| formula | space group | case | method | remark | overall reaction energy, normalised to the number of atoms removed [eV] |
|---|---|---|---|---|---|
| LaF3(0001) surface | - | reaction La* + 3 F* + 2 iPrOH(g) → La vacancy + LaF(OiPr)2(g) + 2 HF(g) at a top La atom (originally bonded to 9 F), 1.33 nm² cell | RPBE//r²SCAN+rVV10 | r2SCAN+rVV10 missed its lab check on which materials etch | 4.44 |
| bare (111) facet of bixbyite-structured In2O3 | - | reaction In* + 3 HCl(g) + 2 CO(g) → In vacancy holding 3 H + InCl3(CO)2(g) at a top In atom (originally bonded to 5 O), 1.78 nm² cell | r²SCAN+rVV10 | not checked against measurements | -2.03 |
| periodic bulk crystal of CoO | Fm-3m | etch reaction CoO(s) + 2 Hhfac(g) → Co(hfac)2(g) + H2O(g) | RPBE//r²SCAN+rVV10 | only r2SCAN+rVV10 has a lab check's verdict; another spin state is close in energy | -0.78 |
| F-covered amorphous Al2O3 (7.2 F atoms/nm²) | - | reaction Al* + 3 F* + 2 HCOOH(g) → Al vacancy + AlF(HCOO)2(g) + 2 HF(g) at a top Al atom (originally bonded to 2 O and 2 F), 1.11 nm² cell | r²SCAN+rVV10 | this method missed its lab check on which materials etch; one patch of a glass that a learned potential made; the surface is metastable, as it has a lower form | 3.09 |
| α-AlF3(01-12) with one added AlF3 unit | - | reaction Al* + 3 F* + 2 SiBr4(g) → AlFBr2(g) + 2 SiFBr3(g) at the added Al atom (originally bonded to 5 F), 1.92 nm² cell | HSE06-D3(BJ)//r²SCAN+rVV10 | r2SCAN+rVV10 missed its lab check on which materials etch | 2.65 |
| HfF4(100) surface | - | reaction Hf* + 4 F* + 3 CH3COOH(g) → Hf vacancy + HfF(CH3COO)3(g) + 3 HF(g) at a top Hf atom (originally bonded to 6 F), 1.52 nm² cell | ωB97M-V//r²SCAN+rVV10 | r2SCAN+rVV10 missed its lab check on which materials etch | 3.70 |
| Ir(111) slab with an adatom | - | reaction Ir* + 2 HCl(g) + 3 CO(g) → IrCl2(CO)3(g) + H2(g) at the added Ir atom (originally bonded to 3 Ir), 1.59 nm² cell | RPBE//r²SCAN+rVV10 | not checked against measurements; its electronic state is in doubt | -3.02 |
| MgCl2(10-14) surface | - | reaction Mg* + 2 Cl* + 2 H2(g) → Mg vacancy + MgH2(g) + 2 HCl(g) at a top Mg atom (originally bonded to 5 Cl), 1.56 nm² cell | rev-vdW-DF2//r²SCAN+rVV10 | r2SCAN+rVV10 missed its lab check on which materials etch | 6.71 |
| periodic bulk crystal of ZrF4 | C2/c | etch reaction ZrF4(s) + 3 HCOOH(g) → ZrF(HCOO)3(g) + 3 HF(g) | HSE06-D3(BJ)//r²SCAN+rVV10 | only r2SCAN+rVV10 has a lab check's verdict | 2.89 |
| periodic bulk crystal of ZnO | P63mc | etch reaction ZnO(s) + 2 HCl(g) + THF(g) → ZnCl2(THF)(g) + H2O(g) | ωB97M-V//r²SCAN+rVV10 | only r2SCAN+rVV10 has a lab check's verdict | -0.80 |
| periodic bulk crystal of NiCl2 | R-3m | etch reaction NiCl2(s) + 2 NMe3(g) → NiCl2(NMe3)2(g) | rev-vdW-DF2//r²SCAN+rVV10 | only r2SCAN+rVV10 has a lab check's verdict | -0.11 |
| fluorinated monoclinic ZrO2(-111), with 18.0 F per nm² | - | reaction Zr* + 4 F* + 3 SiCl4(g) → Zr vacancy + ZrFCl3(g) + 3 SiFCl3(g) at a top Zr atom (originally bonded to already come out onto the surface, 6.4 Å from its site, and has 6 F), in a rebuilt form of the surface, 1.33 nm² cell | ωB97M-V//r²SCAN+rVV10 | r2SCAN+rVV10 missed its lab check on which materials etch; the surface has many rebuilt forms, and lower ones may exist; the surface is metastable, as it has a lower form | 1.63 |
| ZnF2(110) with one added ZnF2 unit | - | reaction Zn* + 2 F* + 2 Sn(acac)2(g) → Zn(acac)2(g) + 2 SnF(acac)(g) at the added Zn atom (originally bonded to 5 F), 1.65 nm² cell | HSE06-D3(BJ)//r²SCAN+rVV10 | r2SCAN+rVV10 missed its lab check on which materials etch | 0.60 |
| fluorinated anatase TiO2 (101) slab with 10.3 F atoms per square nanometre | - | reaction Ti* + 4 F* + 3 Hhfac(g) → Ti vacancy + TiF(hfac)3(g) + 3 HF(g) at a top Ti atom (originally bonded to 4 O and 2 F), 1.16 nm² cell | ωB97M-V//r²SCAN+rVV10 | r2SCAN+rVV10 missed its lab check on which materials etch; the last uptake includes an O atom's return to its site | 4.01 |
| glassy GaF3 | - | reaction Ga* + 3 F* + 2 Sn(acac)2(g) → Ga vacancy + GaF(acac)2(g) + 2 SnF(acac)(g) at a top Ga atom (originally bonded to 5 F), 1.39 nm² cell | HSE06-D3(BJ)//r²SCAN+rVV10 | r2SCAN+rVV10 missed its lab check on which materials etch; one site of one small amorphous model | 1.26 |
| chlorinated (-111)-oriented slab of monoclinic HfO2 with 9.2 × 10¹⁴ chlorine atoms per cm² | - | reaction Hf* + 4 Cl* + Hhfac(g) → Hf vacancy + HfCl3(hfac)(g) + HCl(g) at a top Hf atom (originally bonded to 4 O and 3 Cl), 1.31 nm² cell | RPBE//r²SCAN+rVV10 | r2SCAN+rVV10 missed its lab check on which materials etch; includes the strain of a crowded layer; may include a rearrangement of the surface | -2.33 |